ordered VRhAs0.75P0.25 [Pm, #6] was studied in DFT-r2SCAN, where its mean first-shell distance ⟨R⟩ for the V site equals 2.830 Å.